DFT results

[HSE06 on r²SCAN geometries] amorphous In-Ga-Zn-O (In:Ga:Zn = 1:3:6), O atom (bonded to 2 Ga and 2 Zn; 3.54 Å from the defect) at interstitial H (charge +1; as a hydroxyl; nearest metals Zn at 2.5 Å, Zn at 2.5 Å, Zn at 2.5 Å, In at 2.6 Å and Zn at 3.1 Å) (remark: such values missed their lab check; a learned potential made the glass): quadrupole coupling C_Q of ¹⁷O = -2.84 MHz